Computed values

Q: What does ωB97M-V//ωB97X-D3(BJ) give for gaseous Fe(iPr-amd)2 (name: bis(N,N'-diisopropylacetamidinato)iron)?
A: The electronic energy of the triplet relative to the quintet is 0.46 eV.